Simulation summary

| Formula | Space group | Functional | Remark | Result |
|---|---|---|---|---|
| SnSiO4 | P2 | rigid-ion Morse (force field) | - | softest optical mode frequency at q = 0 (negative if unstable) 23.49 1/cm |
| tetragonal Al3As2P | I-4m2, #119 | DFT (LDA) | - | softest optical mode frequency at q = 0 (negative if unstable) 89.67 1/cm; ⟨ε_∞⟩ 9.104; directionally averaged long-wavelength refractive index 3.017 |
| rhombohedral Ga2O6SrTi | R32, #155 | SevenNet-l3i5 (machine-learned potential) | - | softest optical mode frequency at q = 0 (negative if unstable) -326.5 1/cm |
| BiTaC2 | P63mc | PET-OMAD-S+D3(BJ) (machine-learned potential) | doubtful: it relaxed to a cell whose proportions differ from the given one's by over 8% | softest optical mode frequency at q = 0 (negative if unstable) -32.01 1/cm |